First-principles data

Formula; Symmetry; Theory; Remark; Calculated G₀W₀ quasiparticle gap (excitonic effects neglected) [eV]
NaBi5Ta4O18; Cm; G0W0@r²SCAN, before the exciton; -; 4.56
Ba4O12PtTi3; R-3m, rhombohedral; G0W0@r²SCAN, before the exciton; -; 3.39
In3GaO6; Ia-3; G0W0@r²SCAN, before the exciton; -; 3.07
O5Sr4Zn; I4, tetragonal; G0W0@r²SCAN, before the exciton; -; 4.65
Ge2SSe; P21/m, monoclinic; G0W0@r²SCAN, before the exciton; -; 1.72
O8SnTi3; Immm, orthorhombic; G0W0@r²SCAN, before the exciton; -; 3.46
O4SnTi; Cmmm, orthorhombic; G0W0@r²SCAN, before the exciton; -; 3.70
BaCl6Rb2; P-1, triclinic; G0W0@r²SCAN, before the exciton; -; 5.33
MgAl2GeN4; I-42m; G0W0@r²SCAN, before the exciton; -; 5.41
KErTe2; R-3m; G0W0@r²SCAN, before the exciton; 4f levels left out; 2.76
berlinite (aluminum phosphate); P3121, trigonal; G0W0@r²SCAN, before the exciton; -; 9.77
CF-type monocalcium aluminate; -; G0W0@r²SCAN, before the exciton; -; 8.37
SSe3Zn4; P-43m, cubic; G0W0@r²SCAN, before the exciton; -; 2.89
AlSe3Y; P21/c, monoclinic; G0W0@r²SCAN, before the exciton; -; 3.26
Ba2Cl6Mg; P21/c, monoclinic; G0W0@r²SCAN, before the exciton; -; 8.54
3C-SiC; F-43m; G0W0@r²SCAN, before the exciton; -; 2.57
AlNO2Zn2; Cmc21, orthorhombic; G0W0@r²SCAN, before the exciton; -; 3.85
Na2O6SiTe; R3, rhombohedral; G0W0@r²SCAN, before the exciton; -; 6.59
magnesium oxide (MgO); Fm-3m, cubic; G0W0@r²SCAN, before the exciton; -; 8.19
AlCdInO4; Cmcm, orthorhombic; G0W0@r²SCAN, before the exciton; -; 3.35
CdI2-type silicon disulfide; -; G0W0@r²SCAN, before the exciton; -; 2.68
NaCl-type calcium selenide; -; G0W0@r²SCAN, before the exciton; -; 4.00
Li2ZrTeO6; R3; G0W0@r²SCAN, before the exciton; -; 5.59